Calculated properties

## amorphous InGaZnO4, O atom (bonded to 1 In, 1 Ga and 1 Zn; 3.17 Å from the defect) at interstitial H (charge +1; as a hydroxyl; nearest metals Ga at 2.5 Å, Zn at 2.5 Å, Zn at 2.5 Å, Zn at 2.6 Å and Ga at 3.0 Å)
LAK on r2SCAN geometries results
remark: such values missed their lab check; a learned potential made the glass
quadrupole coupling C_Q of ¹⁷O: 3.77 MHz